When the reaction O-Ga(NMe2)2* + NH3 → O-Ga(NH2)(NMe2)* + HNMe2 (co-reactant's ligand exchange; following O-H* + Ga(NMe2)3 → O-Ga(NMe2)2* + HNMe2; the grafted Ga is bonded to one O and one OH of the surface) on α-cristobalite SiO2(101) with a single-silanol density of 4.9 nm⁻² (1.63 nm² cell) is calculated with HSE06-D3(BJ)//r2SCAN+rVV10 with a ωB97M-V cluster correction (remark: not checked against measurements; includes a rearrangement of the surface), the adsorption energy before reaction (negative if bound) is -0.86 eV.
We ran RPBE//r2SCAN+rVV10 on the etch step (*Si)(*SiH)2Si• + SF4(g) → (*Si)(*SiH)2SiF + SF3(g) (the dangling bond taking F from SF4) on Si(110), with one H on each top Si atom (1.25 nm² cell) (remark: not checked against measurements) and found that its adsorption energy before reaction (negative if bound) is 0.24 eV and its reaction energy (from the separated reactants to the adsorbed products, before desorption) is -1.66 eV.
When the reaction S-H* + AlMe3 → S-AlMe2* + CH4 (first ligand exchange) on Ge(100)-(2×1), with one SH and one H on each dimer, and every SH on the same side of the row (1.28 nm² cell) is calculated with ωB97M-V//r2SCAN+rVV10 (remark: not checked against measurements), the adsorption energy before reaction (negative if bound) is -0.82 eV, the reaction energy (from the separated reactants to the separated products) is -2.02 eV, the reaction energy (from the separated reactants to the separated products, at the best site found) is -2.07 eV, the reaction energy (from the separated reactants to the adsorbed products, before desorption) is -2.20 eV and the desorption energy of the gaseous product is 0.18 eV.
When the etch step (*N)2(*NH)Si(CF3) + H2O(g) → (*N)2(*NH)Si(OH) + CHF3(g) (H2O replacing CF3) on (0001)-oriented β-Si3N4 covered by NH2 and NH species at respective areal densities of 6.0 and 6.0 per nm² (1.50 nm² cell) is calculated with rev-vdW-DF2//r2SCAN+rVV10 (remark: not checked against measurements), the adsorption energy before reaction (negative if bound) is -0.45 eV and the reaction energy (from the separated reactants to the separated products) is -1.42 eV.
When the reaction O-H* + TiCl4 → O-TiCl3* + HCl (first ligand exchange) on monoclinic HfO2(001) bearing 7.6 bridging OH per nm² (hydroxylated) (1.06 nm² cell) is calculated with RPBE//r2SCAN+rVV10 (remark: not checked against measurements), the adsorption energy before reaction (negative if bound) is -0.05 eV, the reaction energy (from the separated reactants to the separated products) is 0.39 eV, the reaction energy (from the separated reactants to the separated products, at the best site found) is -0.12 eV, the reaction energy (from the separated reactants to the adsorbed products, before desorption) is 0.44 eV and the desorption energy of the gaseous product is -0.05 eV.
We ran rev-vdW-DF2//r2SCAN+rVV10 on the reaction H2O(g) + H* → OH* + H2(g) (exchange with a surface group; the molecule's H atom bonds to the surface group's H atom, and the rest of the molecule stays on the surface) at a surface Al atom on otherwise clean AlN(10-10) (1.23 nm² cell) (remark: not checked against measurements) and found that its adsorption energy before reaction (negative if bound) is -1.42 eV, its reaction energy (from the separated reactants to the separated products) is -1.17 eV, its reaction energy (from the separated reactants to the adsorbed products, before desorption) is -1.37 eV and its desorption energy of the gaseous product is 0.20 eV.
When the etch step SOCl2(g) → Cl (on 1 Si) + SOCl (on 1 Ge) (SOCl2 breaking its S-Cl bond) on adsorbate-free Si0.5Ge0.5(100)-p(2×2) (buckled dimers) (1.22 nm² cell) is calculated with RPBE//r2SCAN+rVV10 (remark: not checked against measurements; one random arrangement of the alloy), the adsorption energy before reaction (negative if bound) is -0.22 eV and the reaction energy (from the separated reactants to the product) is -1.95 eV.
When the reaction SiH2Cl2(g) + H* → SiH2Cl* + HCl(g) (exchange with a surface group; the molecule's Si atom gives one of its own H atoms to the leaving group, and takes the surface's) at a surface Sn atom next to Ge on H-passivated Ge(001)-(2×1) (2.56 nm² cell) is calculated with ωB97M-V//r2SCAN+rVV10 (remark: not checked against measurements), the adsorption energy before reaction (negative if bound) is -0.35 eV, the reaction energy (from the separated reactants to the separated products) is 0.51 eV, the reaction energy (from the separated reactants to the adsorbed products, before desorption) is 0.21 eV and the desorption energy of the gaseous product is 0.30 eV.